Calculated properties

Compound	Symmetry	System	Theory	Remark	Eigenvalue of A(²⁹Si) closest to zero [MHz]	²⁹Si hyperfine parameter A$_{2}$ (principal values ordered by magnitude) [MHz]	Silicon-29 hyperfine interaction along the principal axis of strongest coupling [MHz]
4H-SiC	-	Be–Be defect pair (Be$_{\mathrm{Si}}$–Be$_{\mathrm{Si}}$), 4H polytype, charge -1, spin 1/2, on the hexagonal site of Si and the hexagonal site of Si, about C1 symmetry, nucleus: Si with 4 C at 1.84 to 1.93 Å, 1.87 Å from the atom with the most spin	HSE	the isotropic part lacks core polarization	23.8	25.8	27.7
diamond cubic Si	Fd-3m	In on Si's site next to interstitial Cr, charge 0, spin 5/2, about C3v symmetry, nucleus: Si with 4 Si at 2.35 to 2.36 Å, 4.52 Å from the atom with the most spin, mean of 3 alike	HSE	the isotropic part lacks core polarization	-2.67	-2.82	-3.35